Computed values

Task: estimate the PBEsol result for In$_3$As$_2$Sb (space group #31) (remark: metallic, and in good metals electrons carry most of the heat; the lattice part leaves out scattering by electrons, so may be too high).
Answer: softest optical mode frequency at q = 0 (negative if unstable) 33.26 1/cm, direction-averaged lattice contribution to the thermal conductivity at 300 K 9.345 W m⁻¹ K⁻¹ and orientation-averaged phonon thermal conductivity at 300 K for isotopically pure material 9.363 W m⁻¹ K⁻¹

Q: What does r2SCAN give for In$_3$Al$_2$P$_4$Bi (space group #160)?
A: The softest optical mode frequency at q = 0 (negative if unstable) is 34.20 1/cm, the direction-averaged lattice contribution to the thermal conductivity at 300 K is 20.71 W m⁻¹ K⁻¹, the κ$_{lat}$ ⊥ c at 300 K is 24.97 W m⁻¹ K⁻¹ and the orientation-averaged phonon thermal conductivity at 300 K for isotopically pure material is 20.77 W m⁻¹ K⁻¹.

Task: estimate the PBEsol result for ScPt$_2$In (space group #194).
Answer: softest optical mode frequency at q = 0 (negative if unstable) 45.08 1/cm, e-ph resistivity at 300 K (I ∥ ab) 21.49 uOhm cm, ρ$_c$ (phonon-limited, 300 K) 31.55 uOhm cm, λ 0.430 and electronic mean free path at T = 300 K 6.149 nm

Task: estimate the PET-MAD-S 1.6 (machine-learned potential) result for Ta$_2$Pd (space group #140).
Answer: softest optical mode frequency at q = 0 (negative if unstable) 61.74 1/cm